Simulation summary

## tetragonal MnLaYO₄ in I4mm
GGA-PBE results
cell volume per atom: 13.1 Å^3/atom

## TiSnSe4, sheet
vdW-DF2 results
remark: doubtful: it includes the strain energy of another functional's geometry
E_f: -0.50 eV atom⁻¹